1. SrCaCo(PO4)2 (space group P-1): r²SCAN+U Sr-projected ⟨ωph⟩ 124 cm-1, Ca-projected ⟨ωph⟩ 238 cm-1, Co-projected ⟨ωph⟩ 197 cm-1, P-projected ⟨ωph⟩ 637 cm-1, O-projected ⟨ωph⟩ 496 cm-1
2. C4H6ClLiO6 (space group P-1): r²SCAN+rVV10 (remark: without LO-TO splitting) highest optical phonon frequency at Γ 3177 cm-1
3. Cu3VTe3S (space group R3m), at 600 K: r2SCAN median free path ℓ of the phonons that carry heat 49 nm, median phonon group velocity (heat-carrying modes) 1.8 km/s, median τ of heat-carrying phonons 26 ps
4. Cs2SiF6 (space group Fm-3m): r2SCAN vibrational free energy at 50 K 54 meV atom⁻¹, vibrational free energy at 100 K 50 meV atom⁻¹, vibrational free energy at 200 K 32 meV atom⁻¹, vibrational free energy at 298 K 6 meV atom⁻¹, vibrational free energy at 600 K -112 meV atom⁻¹, vibrational free energy at 1000 K -324 meV atom⁻¹
5. SrGa2S4 (space group Cccm), at a temperature of 600 K: r2SCAN cutoff frequency for 50% of the phonon heat transport 51 cm-1, cutoff frequency for 90% of the phonon heat transport 158 cm-1
6. KAlMo2O8 (space group P-3m1): r2SCAN distance to the convex hull 0.0 meV atom⁻¹, crystal binding energy relative to isolated atoms 5.64 eV atom⁻¹, density 3.42 g/cm³ [experiment: density = 3.42 g/cm³ (directly measured density)]
7. SrGaNbO5 (space group C2/c), p-type carriers: HSE06+SOC thermopower at 300 K for a doping level of 1e+18 cm⁻³ 698 μV K⁻¹, thermopower at 300 K for a doping level of 1e+19 cm⁻³ 500 μV K⁻¹, thermopower at 300 K for a doping level of 1e+20 cm⁻³ 304 μV K⁻¹, thermopower at 300 K for a doping level of 1e+21 cm⁻³ 123 μV K⁻¹
8. Na2MgSn (space group P6_3/mmc): r2SCAN static dielectric constant κ 20.2